Calculations on Na₂AsPS₄ (P1) (uniaxial strain ∥ [001]: +2%) with r2SCAN (remark: without LO-TO splitting) yield a highest-frequency Γ mode without LO–TO splitting of 509 1/cm.
Calculations on GeSiCSn (Cc) (at a pressure of 5 GPa) with HSE06 (remark: without LO-TO splitting) yield a highest-frequency Γ mode without LO–TO splitting of 796 1/cm.
Calculations on Cu₄As (I4/m) with PET-OMAD-S (machine-learned potential) (remark: without LO-TO splitting) yield a highest-frequency Γ mode without LO–TO splitting of 197 1/cm.
Calculations on SrPt₂Cd₃ (P6/mmm) with SevenNet-l3i5 (machine-learned potential) (remark: without LO-TO splitting) yield a highest-frequency Γ mode without LO–TO splitting of 183 1/cm.
Calculations on Pb₃SnSTe₃ (R3m) (uniaxially strained by +2% along [0001], zero transverse strain) with PET-OMAD-S (machine-learned potential) (remark: without LO-TO splitting) yield a highest-frequency Γ mode without LO–TO splitting of 177 1/cm.
With r2SCAN, we obtain for Pb₂AlNbO₆ (I4/m) (remark: without LO-TO splitting) a highest-frequency Γ mode without LO–TO splitting of 815 1/cm.
With r2SCAN, we obtain for GaAl₂B₂Sb₅ (R3m) (uniaxial strain ∥ [0001]: -1.5%) (remark: without LO-TO splitting) a highest-frequency Γ mode without LO–TO splitting of 584 1/cm.
With r2SCAN, we obtain for Mg3ZnSe2Te2 (R3m) (remark: without LO-TO splitting) a highest-frequency Γ mode without LO–TO splitting of 317 1/cm.
With PBEsol, we obtain for LaNaS2 (R3m) (on the lattice of LaInS2) (remark: without LO-TO splitting) a highest-frequency Γ mode without LO–TO splitting of 233 1/cm.
With PBEsol, we obtain for Ca4BiTe2Br (I4/mmm) (at 2 GPa) (remark: without LO-TO splitting) a highest-frequency Γ mode without LO–TO splitting of 198 1/cm.
Calculations on Ti3GaB (Pm-3m) with PBEsol (remark: without LO-TO splitting) yield a highest-frequency Γ mode without LO–TO splitting of 734 1/cm.
Calculations on ordered Ta₀.₅Nb₀.₅Al₃ (P4/mmm) with PET-OMat-S (machine-learned potential) (remark: without LO-TO splitting) yield a highest-frequency Γ mode without LO–TO splitting of 339 1/cm.
With HSE06, we obtain for HfPtPd2 (P4/mmm) (remark: without LO-TO splitting) a highest-frequency Γ mode without LO–TO splitting of 199 1/cm.
With r2SCAN, we obtain for NiPt (R3̄m) (+0.75% biaxial strain parallel to (101̄0)) (remark: without LO-TO splitting) a highest-frequency Γ mode without LO–TO splitting of 223 1/cm.
With PET-MAD-S 1.6 (machine-learned potential), we obtain for Mg3WAs3 (Cmcm) (remark: without LO-TO splitting) a highest-frequency Γ mode without LO–TO splitting of 323 1/cm.
Calculations on ordered Mg₀.₂Cd₀.₈O (I4/m) (+1% biaxial strain parallel to (100)) with r2SCAN (remark: without LO-TO splitting) yield a highest-frequency Γ mode without LO–TO splitting of 447 1/cm.